LDA run on CaSnCl4 (C2/m) finished: shear modulus (Hill average) = 10.98 GPa, Young's modulus (Hill average) = 28.50 GPa, Poisson's ratio (Hill average) = 0.298
PBEsol run on BaZnOSe (#63) finished: static permittivity = 21